Compound	Space group	System	Functional	Remark	Formation enthalpy [eV atom⁻¹]
Rb₂Li₂Zn₂Te₃S	C2	-	HSE06 hybrid DFT	-	-1.0
NbW₂S₄Te₂	Cm	sheet, 1 layer	rev-vdW-DF2	doubtful: it includes the strain energy of another functional's geometry	-0.7
SrGaAlSe₄	P4/nbm	-	DFT (PBEsol)	-	-1.1
In₆GaBi	P4/mmm	-	MACE-MPA-0 (machine-learned potential)	-	0.0